Formula	Space group	Method	Voigt–Reuss–Hill shear modulus [GPa]	Hill Young's modulus E_H [GPa]	Poisson's ratio (Voigt–Reuss–Hill average)	v_L (polycrystal) [km/s]	v_t (polycrystal) [km/s]	Debye temperature (elastic) [K]
Ge1 Ni3 Pt1 Si3	Pm	MACE-MPA-0 (machine-learned potential)	67.98	178.4	0.312	5.499	2.875	403.9